First-principles data

compound, symmetry, method, volume [Å³ per atom]
zirconium tin oxide Zr₃SnO₈, I4̄2m, SevenNet-0 (machine-learned potential), 11.9
Ti₄Si₃Pt, Cmmm, HSE06, 14.4
TaIrGa₅ intermetallic, P4/mmm, BEEF-vdW, 17.0
TiAg2, P4/nmm, OFR2, 16.8